Calculated properties

Zr3CrSi4C8 in P1, triclinic by r2SCAN meta-GGA -> D(E) averaged from about 0.4 eV below to about 0.4 eV above E_F 0.209 states/eV per atom, spin polarization near E_F 48.67 %, highest spin magnetic moment among all atomic sites 1.685 μB